Q: What does r²SCAN give for monoclinic Ti4Os5Ge (C2/m)?
A: The crystal density is 13.99 g/cc, the energy relative to competing phases is -3 meV/atom, the atomization energy per atom is 6.99 eV per atom and the electronic DOS g(E_F) is 0.05 per eV per atom.

Q: What does r²SCAN+rVV10 give for the orthorhombic PdAs2(0 1 0) surface (Pnnm)?
A: The E_vac − E_F is 5.11 eV.

Q: What does r²SCAN give for monoclinic Li12Nb4O15(O2) (Cm)?
A: The E_ST(h⁺) is 1.32 eV and the hole polaron level above the VBM is 2.78 eV.

Q: What does r²SCANh give for orthorhombic MgHf22MoO24N16 (Pmm2)?
A: The enthalpy of formation is -2.85 eV per atom.

Task: estimate the HSE06, as a correction to r²SCAN+rVV10 result for the orthorhombic K2NaGaAs2(0 1 0) surface (Ibam).
Answer: ionization energy (HSE06) 2.45 eV and electron affinity χ of the lowest-energy surface calculated with HSE06 0.48 eV

Q: What does r²SCAN give for tetragonal KNaLaInPb4 (P4/mmm)?
A: The enthalpy of formation is -0.38 eV per atom.

Q: What does r²SCAN give for the monoclinic Sr4GeN4(1 1 0) surface (C2/c)?
A: The surface energy per unit area is 0.86 J/m2.

Task: estimate the the study of a defect (r²SCAN+rVV10, against HSE06's band edges) result for a K-on-Ba substitution (K_Ba) in tetragonal Na3Ba4AgTe4F4 (P-42m).
Answer: formation energy of the defect with the Fermi level at mid-gap, under growth conditions that favour it -0.20 eV

Q: What does r²SCAN give for the triclinic Ni12Ir4Ge10BAs5(1 1 0) surface (P1) (no spin)?
A: The surface energy per unit area is 1.23 J/m2.

Q: What does r²SCAN give for orthorhombic Sc2WAl3 (Cmcm) (remark: the magnetic order is undecided)?
A: The magnetic moment is 0.15 Bohr magnetons per atom.

Task: estimate the HSE result for rhombohedral Ge3Te2O12 (R-3).
Answer: atomic volume 14.2 Å3/atom

Q: What does G₀W₀@r²SCAN (with r²SCAN's spin-orbit coupling added) give for rhombohedral Ba3Ge2O4 (R-3m)?
A: The theoretical lowest direct G₀W₀ quasiparticle gap including SOC is 0.74 eV and the theoretical difference between the direct and fundamental band gaps (G0W0+SOC) is 0.00 eV.